| crystal | space group | case | theory | result |
|---|---|---|---|---|
| rhombohedral Br2La2N | R-3m, #166 | - | r²SCAN+rVV10 | density 5.72 g cm⁻³; E_coh per atom 5.17 eV per atom; DOS at the Fermi level 0.38 per eV per atom |
| rhombohedral NiO3Tc | R3c, #161 | transition: Néel | PBE force theorem | force-theorem Weiss temperature -778 K; width of the magnon spectrum from force-theorem calculations 230 meV; spin-wave velocity (magnetic force theorem) 67.9 km s⁻¹ |